Simulation summary

Co3Fe2Mn (#123) by DFT (r2SCAN) → real part of the dielectric function at 633 nm 2.1, imaginary permittivity ε″ at 633 nm 23
RuSc4Zn3 (#123) by DFT (r2SCAN) → real part of the dielectric function at 633 nm 0.96, imaginary permittivity ε″ at 633 nm 16
Ag2BaMg4 (#166) by DFT (r2SCAN) → real part of the dielectric function at 633 nm -16, imaginary permittivity ε″ at 633 nm 21
Au2BaP2Sr (#164) by DFT (r2SCAN) → real part of the dielectric function at 633 nm 12, imaginary permittivity ε″ at 633 nm 10
La3Ag4Al2 (C2/m) by DFT (r2SCAN) → real part of the dielectric function at 633 nm -7.8, imaginary permittivity ε″ at 633 nm 13
P5Sr8Te (#82) by r2SCAN+rVV10 → real part of the dielectric function at 633 nm 7.2, imaginary permittivity ε″ at 633 nm 0.10
Cu3Zn (I4/mmm) by DFT (r2SCAN) → real part of the dielectric function at 633 nm -15, imaginary permittivity ε″ at 633 nm 2.4
GaGe4La2Zn3 (#115) by DFT (r2SCAN) → real part of the dielectric function at 633 nm -0.45, imaginary permittivity ε″ at 633 nm 30
Ni2Sc3Zn (#123) by DFT (r2SCAN) → real part of the dielectric function at 633 nm -0.31, imaginary permittivity ε″ at 633 nm 6.8
Ir4Sb3SnSr2 (#115) by DFT (r2SCAN) → real part of the dielectric function at 633 nm -1.9, imaginary permittivity ε″ at 633 nm 12
SrNiPdBi2 (P21/m) by DFT (r2SCAN) → real part of the dielectric function at 633 nm -4.4, imaginary permittivity ε″ at 633 nm 7.6
CaMgPd2 (#123) by DFT (r2SCAN) → real part of the dielectric function at 633 nm -10, imaginary permittivity ε″ at 633 nm 9.1